Simulation summary

tetragonal Rh4CrTi5 (1 1 0) (P4/mmm), 4.2 Å slab by HSE → computed band gap 0.00 eV
rhombohedral Pd2Te3 (10-11) (R-3c), 8.6 Å slab by HSE (remark: doubtful: it includes the strain energy of another functional's geometry) → surface energy 0.46 J/m2
rhombohedral lanthanum oxide fluoride by GGA-PBEsol → lattice constant a 4.011 Å, lattice constant c 20.05 Å, density 6.204 g/cm³, mean distance to the nearest neighbour 2.439 Å, mean distance from La to its 8 nearest neighbours 2.480 Å; vs observed: a = 4.051, c = 20.213 Å (β); LaOF (CaF2 type, Fm-3m): density = 6 g/cm³ (X-ray density from lattice constants, X-ray diffraction)
MgAgCuIn (F-43m) by DFT-LDA → density of states within about 0.4 eV of the Fermi level 0.248 states/eV per atom
cubic Mg4As3 (I-43d), neutral As vacancy defect (Vac_{As}), cell size N_atoms = 56 by r²SCAN → density of states within about 0.4 eV of the Fermi level 0.381 states/eV per atom
Zr6RhBi2 (P-62m), Pb substituting for Bi, 1 in 6 by r2SCAN+rVV10 → density of states within about 0.4 eV of the Fermi level 0.814 states/eV per atom
CsRb2Au3As2 (R-3m) by r2SCAN+D3(BJ) (remark: doubtful) → mean electron effective mass 0.33 m_e
orthorhombic IrRe3Ta4 (Pmmm) by HSE → formation energy -0.56 eV/atom
triclinic BiBaLiICl5 (P1) by HSE (remark: doubtful: it includes the strain energy of another functional's geometry) → energy of mixing from LiBaBiCl6 and LiBaBiI6 in the P312 structure 0.279 meV/atom
monoclinic TaSn2TiSe6S2 (Pm) by r2SCAN+D3(BJ) → computed band gap 0.00 eV
rhombohedral CdSrSbBr (R-3m), neutral H at an interstitial site (H_{i}), 32-atom supercell, referenced to the pure elements by HSE06+D3(BJ) (remark: doubtful: it includes the strain energy of another functional's geometry) → formation energy 1.32 eV
5H-CaAlSi (P-6m2), Ti substituting for Ca (site 3 of 3), 1 in 15 by r²SCAN → lattice constant a 4.181 Å, lattice constant c 21.46 Å, mean distance from the doped site to its 12 nearest neighbours 3.070 Å, change in volume per atom -2.443 %
monoclinic ordered Cs0.5Rb0.5KPdTe2 (C2) by r²SCAN → hole mass (harmonic mean over directions) 0.607 m_e
CrAuSe4 (P2/m), neutral Se vacancy (next to 2 Cr and 1 Se), 24-atom cell, from the pure elements by BEEF-vdW (remark: doubtful: it includes the strain energy of another functional's geometry) → formation energy 1.01 eV
monoclinic In2AgAu7Sb2 (C2/m), Ge atom occupying a Sb lattice site (Ge_{Sb}), 1-in-4 replacement by GGA-PBEsol → substitution energy 0.32 eV
CaRh2Si2 (I4/mmm), (100) surface, 8.1 Å film by r²SCAN → work function 4.17 eV
tetragonal LaMg5Sr4 (P4/mmm) by GGA-PBEsol → lowest optical phonon at the zone centre (negative if imaginary) 42.05 cm⁻¹
trigonal Co5Ba5O14 (P-3m1) by GGA-PBEsol → bulk modulus 116 GPa
trigonal ordered In0.625Ga0.375Te0.25Se0.75 (P3m1), neutral antisite In on the Se sublattice (In_{Se}) (site 5 of 6), 48-atom supercell, referenced to the pure elements by mBEEF (remark: doubtful: it includes the strain energy of another functional's geometry) → formation energy 2.39 eV
monoclinic Y6SbTe3S2 (C2/m), neutral Te vacancy defect (Vac_{Te}) (site 1 of 2), cell size N_atoms = 36 by r²SCAN → density of states within about 0.4 eV of the Fermi level 0.437 states/eV per atom
Zn2SiO4 (I-42d), Mo substituting for Si, 1 in 6 by HSE (remark: doubtful: two programs disagree under PBEsol) → largest spin moment on one atom 1.140 μB
tetragonal CuPdV2 (P4/mmm), neutral Cu vacancy defect (Va_{Cu}), cell size N_atoms = 32 by r2SCAN+rVV10 → density of states within about 0.4 eV of the Fermi level 0.965 states/eV per atom
Zr6CuTe2 (P31m), Se substituting for Te, 1 in 12 by HSE → substitution energy -0.39 eV
tetragonal Al5Ni2Nb (1 0 0) (I4/mmm), 9.8 Å slab by GGA-PBEsol → surface energy 1.87 J/m2